Formula	Space group	Case	Method	Result	experimental value
SiTe	C2	+1% uniaxial strain along [100], other dimensions held	HSE06+D3	calculated smallest direct gap 1.117 eV; energy relative to the unstrained cell 0.751 meV/atom; uniaxial stress, positive in tension 0.382 GPa	-
In$_{2}$O$_{3}$ (indium oxide)	C2/m	biaxially strained by +3% in the (001) plane	HSE06 hybrid DFT	calculated smallest direct gap 2.136 eV	unstrained In2O3 (bixbyite, Ia-3): band gap = 2.93 eV
ScInPbCl6	P312	on the lattice of ScInPbBr6	DSH	calculated smallest direct gap 5.842 eV	-
CaH$_{2}$Te$_{2}$	P-3m1	-	MS1	calculated smallest direct gap 2.824 eV	-
MgHg$_{2}$Zn$_{3}$Se$_{6}$ (magnesium mercury zinc selenide)	Pmm2	under 2 GPa	DD-RSH-CAM	calculated smallest direct gap 1.564 eV	-
Ti$_{3}$PtS$_{8}$ (titanium platinum sulfide)	P-3m1	-	vdW-DF2	calculated smallest direct gap 0.490 eV	-
C5H5ClIAs	P21/m	-	HSE06+D3(BJ)	calculated smallest direct gap 3.270 eV; hole mass (harmonic mean over directions) 2.748 m_e	-
RbMgCuTe2	I-4m2	-	HSE06 hybrid DFT	calculated smallest direct gap 2.602 eV	-